yttrium oxytelluride (Y<sub>2</sub>O<sub>2</sub>Te) in I4/mmm by HSE06 => net spin moment 0.0 Bohr magnetons per atom
Bi<sub>6</sub>Cu<sub>2</sub>Mn<sub>7</sub>Sb<sub>2</sub> in P-3m1 by r²SCAN+rVV10 => net spin moment 1.6 Bohr magnetons per atom
TlSbO3 in P-3 by r²SCAN+rVV10 => net spin moment 0.0 Bohr magnetons per atom
CuMn<sub>2</sub>ReH<sub>6</sub> in Fm-3m by r²SCAN+rVV10 => net spin moment 0.0 Bohr magnetons per atom
MgZr2H6 in R-3m by PBE => net spin moment 0.0 Bohr magnetons per atom
Mg<sub>4</sub>GdCa<sub>3</sub> in Im-3m by PBE => net spin moment 1.0 Bohr magnetons per atom
Cs2LuInCl6 in R-3 by r²SCAN+rVV10 => net spin moment 0.0 Bohr magnetons per atom
ZnNi<sub>2</sub>HfSb<sub>2</sub> in R3m by r²SCAN => net spin moment 0.0 Bohr magnetons per atom
ZnKP in P6<sub>3</sub>/mmc by HSEsol => net spin moment 0.0 Bohr magnetons per atom
Bi<sub>2</sub>TlRbO<sub>4</sub> in C2 by HSE06 => net spin moment 0.0 Bohr magnetons per atom
Zr<sub>2</sub>Cu<sub>3</sub>F<sub>17</sub> in R-3m by r²SCAN => net spin moment 0.0 Bohr magnetons per atom
CsFeSe<sub>2</sub>O<sub>8</sub> in P-3m1 by r²SCAN+U => net spin moment 0.0 Bohr magnetons per atom
Ta3In in Pm-3n by PBE => net spin moment 0.0 Bohr magnetons per atom
Pt<sub>2</sub>Ti in Cmmm by PBE => net spin moment 0.2 Bohr magnetons per atom
HoK<sub>3</sub>S<sub>3</sub> in C2/m by r²SCAN (remark: 4f moments left out) => net spin moment 0.0 Bohr magnetons per atom
AuK<sub>2</sub> in I4/mmm by PBE => net spin moment 0.0 Bohr magnetons per atom
Al<sub>4</sub>Na<sub>5</sub>F<sub>17</sub> in Imm2 by r²SCAN => net spin moment 0.0 Bohr magnetons per atom
Nb3Co5Ga in P63/mcm by r²SCAN => net spin moment 1.0 Bohr magnetons per atom
RbYV2O6 in P4/mmm by r²SCAN+U => net spin moment 0.0 Bohr magnetons per atom
Lu2MgSe4 in Cmmm by r²SCAN => net spin moment 0.0 Bohr magnetons per atom
CrMnNaF<sub>6</sub> in P4<sub>2</sub>nm by PBE => net spin moment 0.0 Bohr magnetons per atom; vs observed: CrMnNaF6 (phase not stated): saturation moment per atom 0.67 μB (4.2 K)
Sr<sub>3</sub>Sb<sub>4</sub>O<sub>13</sub> in R3m by r²SCAN => net spin moment 0.0 Bohr magnetons per atom
PdMnY in Imma by r²SCAN => net spin moment 0.0 Bohr magnetons per atom
Bi<sub>2</sub>YLu in R-3m by r²SCAN => net spin moment 0.0 Bohr magnetons per atom